formula	space group	system	method	remark	result
Cu2CoSn	F-43m, cubic	in the Au2CoSn lattice	SCAN	-	magnetic moment 0.5 μ_B/atom
MgIrSn2	Cmcm, orthorhombic	-	DFT (PBEsol)	-	volume per atom 20 Å3/atom
KNaCu2TeSe	P-3m1, trigonal	+1.8% shear, axes [11-20] and [1-100]	hybrid DFT (HSE06)	-	computed bandgap energy 0.8 eV
SbN9	R-3, rhombohedral	-	r²SCAN+rVV10	doubtful	harmonic average of the effective mass of holes over crystal directions 1.618 mₑ
C14H8Se2	P2_1/c, monoclinic	in the C14H8S2 lattice	DFT (r2SCAN)	doubtful	harmonic average of the effective mass of holes over crystal directions 4.256 mₑ
Sb4TeSe3Cl4	P3m1, trigonal	in the Sb4TeSe3Br4 lattice	HSE06+D3	-	computed bandgap energy 1.8 eV
Cs2SnBr4I2	I4/mmm, tetragonal	-	DFT (PBEsol)	-	min. optical phonon freq. at Γ (imag. as negative) 14.54 1/cm
La2CoLiC	P4/mmm, tetragonal	-	DFT (PBEsol)	-	incompressibility 80 GPa
TaSn2	P6222	-	DFT (LDA)	doubtful: it includes the strain energy of another functional's geometry	formation energy 0.0 eV per atom
Y2Co4SiGe	Amm2	spins ferromagnetic	DFT (r2SCAN)	doubtful	formation energy -0.5 eV per atom
AuPd2SnBi	P3m1, trigonal	-	r²SCAN+rVV10	-	density of states N(E) averaged over approximately E_F ± 0.2 eV 0.452 states/eV per atom
Hf3Zr3CoBi2	P-62m, hexagonal	-	DFT (LDA)	-	formation energy -0.4 eV per atom
Pb2Mg2SSe3	P3m1, trigonal	-	DFT (r2SCAN)	-	computed E_g (direct) 1.798 eV
Rb2PdF3Cl	Amm2, orthorhombic	-	SevenNet-0 (machine-learned potential)	-	incompressibility 15 GPa
ScAl6GaN8	P3m1	-	DFT (LDA)	-	electron effective mass 0.94 mₑ
RhCuF6	C2/m, monoclinic	ordering with C2/m symmetry, 33% of pairs unlike	r²SCAN+rVV10	-	D_calc 4.889 g/cm3; average nearest-neighbour interatomic distance 1.918 Å; unit-cell parameter a 9.738 Å; b-axis lattice constant 8.152 Å; c-axis lattice parameter 7.879 Å; conventional unit cell angle β 114.0 °